Simulation summary

At the r2SCAN+rVV10 level, ordered MgHf0.5Ti0.5O3 in Fm-3m, cubic shows a conduction-band effective mass of 0.32 m_0.

According to PBE, ScInGa2O6 in P-3m1, trigonal has a conduction-band effective mass of 0.31 m_0.

At the PBEsol level, Cs2S3 in Cmc2_1, orthorhombic shows a conduction-band effective mass of 0.65 m_0.

At the r2SCAN level, α-B6O shows a conduction-band effective mass of 0.33 m_0.

At the WC level, cubic SrHfO3 in Pm-3m shows a conduction-band effective mass of 0.46 m_0.

According to PBEsol, Ga3AlP4 in P3m1 (remark: doubtful) has a conduction-band effective mass of 0.33 m_0.

According to r2SCAN, ordered Cd0.875Hg0.125Se in P3m1, trigonal has a conduction-band effective mass of 0.07 m_0.

At the PBE level, ordered YAl0.5Ga0.5O3 in R3, rhombohedral shows a conduction-band effective mass of 0.42 m_0.

At the PBE+D3(BJ) level, CdHgZn2Te4 in Cm (+3% uniaxial strain along [010], other dimensions held) (remark: doubtful: the gap is so narrow that the bands may be inverted) shows a conduction-band effective mass of 0.03 m_0.

According to PBE+D3(BJ), ordered InSe0.5S0.5 in P-6m2, hexagonal has a conduction-band effective mass of 0.10 m_0.

At the optB88-vdW level, ordered Hf0.5Zr0.5O2 in I4_1/a, tetragonal shows a conduction-band effective mass of 0.85 m_0.

At the LDA level, ordered KCl0.5Br0.5 in R-3m, rhombohedral (+1% (0001) biaxial strain) shows a conduction-band effective mass of 0.38 m_0.